At the HSE06 ΔSCF on r2SCAN+rVV10 geometries level, a surface Hf atom (bonded to 5 O and N, and to O of the adsorbate; 1.2 Å below the adsorbate-free surface's top heavy atom) beside intact adsorbed HCOOH on aminated monoclinic HfO2(001), with 3.8 bridging NH2 and 3.8 bridging OH per nm² (coverage 0.95 per nm²) (remark: its lab check passed, but had no case like this; the surface is metastable, as it has a lower form; its calibration, in a metal, may not carry over; at best metastable, as a reacted form is lower; less sure for a transition metal in a compound) shows a Hf 4f7/2 binding energy (referenced to the vacuum level of the adsorbate-free surface, calibrated to one measured line) of 20.69 eV.